Compound  Space group  Case  Functional  Remark  Result
low-density a-InGaZnO4 (ρ = 5.53 g/cm³)  -  O atom (bonded to 2 In and 1 Zn; 2.59 Å from the defect) at an O vacancy holding two H (charge 0; as two H on metals; the missing O was bonded to 4 In; nearest metals In at 2.1 Å, In at 2.3 Å, In at 2.3 Å, In at 2.5 Å and Zn at 3.5 Å)  r2SCAN  not checked against measurements; a learned potential made the glass; the structure isn't a minimum in HSE06; with the core hole its sign may differ  initial-state O 1s binding-energy shift (relative to its element's mean in the defect-free film) -0.49 eV; initial-state O 1s binding-energy shift (relative to the same atom without the defect) 0.28 eV
amorphous Ga2O3  -  O atom (neighbours Ga at 1.91 Å (which has 5 O), Ga at 1.93 Å (4 O), Ga at 1.94 Å (3 O); 2.9 Å from the defect) at an O vacancy holding one H (charge 0; as H on metal; the missing O was bonded to 3 Ga; nearest metals Ga at 1.7 Å, Ga at 2.0 Å, Ga at 2.2 Å, Ga at 3.0 Å and Ga at 3.4 Å)  r2SCAN  a learned potential made the glass; this form is never the stable one in HSE06  net s spin on the atom (in its PAW sphere) 0.011 electrons; net p spin on the atom (in its PAW sphere) 0.043 electrons
low-cristobalite SiO2(101) (single-silanol coverage: 4.9 nm⁻²)  -  band of the skeletal bend at C bonded to Mo and O (mixed with the skeletal bend at Mo bonded to five C and O; the highest in wavenumber of 4 such; 2 modes per cell) at the reacting site after the step Mo(CO)6 → Mo(CO)5* + CO, cell covering 1.6 square nanometres  r2SCAN+rVV10  not checked against measurements; the product may have lower forms  infrared intensity (per cell, field normal to the surface) 11 km/mol
β-LiAl  Fd-3m  r2SCAN structure  LAK + Boltzmann transport with a constant mean free path  not checked against measurements  transverse orbital magnetoresistance Δρ/ρ (averaged over three axes, with field times mean free path at 100 T nm) 5.0 %; transverse orbital magnetoresistance Δρ/ρ (averaged over three axes, with field times mean free path at 1000 T nm) 160 %; longitudinal orbital magnetoresistance Δρ/ρ (averaged over three axes, with field times mean free path at 100 T nm) 2.3 %; longitudinal orbital magnetoresistance Δρ/ρ (averaged over three axes, with field times mean free path at 1000 T nm) 46 %